crystal  space group  case  functional  remark  result
full-Heusler Cu₂MnIn(100) surface  -  terminated by a half layer of Cu over MnIn  r2SCAN meta-GGA  -  scalar surface stress ½ Tr f (positive if tensile) 0.7 N/m
Ti₂V₂Ru(101) surface  I4/mmm  terminated by a half layer of Ru over V  r2SCAN meta-GGA  -  scalar surface stress ½ Tr f (positive if tensile) 2.1 N/m
chalcopyrite MgGeAs₂  -  germanium-on-magnesium antisite  HSE06 hybrid DFT  -  (2+/+) charge transition level above the VBM 0.87 eV; (2+/+) charge transition level below the CBM 0.66 eV; (+/0) charge transition level above the VBM 1.07 eV; (+/0) charge transition level below the CBM 0.45 eV
SmPdSn  Pnma  (100) surface, ending in Sm over PdSn  r2SCAN meta-GGA  -  work function Φ 2.6 eV
La2NiRuO6  P21/c  neutral La vacancy, La-rich  r²SCAN+U  -  ΔEf 8.2 eV
BiCuOTe  P4/nmm  neutral Bi vacancy, Bi-rich  r2SCAN meta-GGA  -  unrelaxed defect formation energy 1.53 eV
ZnGaAlO4  Imma  -  r2SCAN meta-GGA  -  atomic volume 10 A^3/atom
SeO₂(001) surface  P2₁2₁2₁  terminated by O over Se  r²SCAN+rVV10  -  surface energy σ 0.5 J/m²
ordered Sb₂Se₁.₅S₁.₅(10-1) surface  P2₁/m  terminated by Se over Se  r²SCAN+rVV10  -  E − E_VBM of occupied surface states 0.12 eV; scalar surface stress ½ Tr f (positive if tensile) 0.2 N/m
CuZn2GaS4  I-42m  (110) surface, ending in CuGaS2 over Zn2S2, from the bulk band edges  r2SCAN meta-GGA  -  CBM depth below vacuum 3.8 eV
alpha-Al₂O₃  R-3c  oxygen–hydrogen defect pair (Oᵢ–Hᵢ)  HSE06 hybrid DFT  the host may rearrange around H_i–O_i(-3); shallow levels aren't counted  most negative thermodynamically stable charge state -3 e
BiRhS  P213  P on S's site  r²SCAN with HSE06 band edges  -  (0/-) charge transition level above the VBM 0.01 eV; (0/-) charge transition level below the CBM 0.93 eV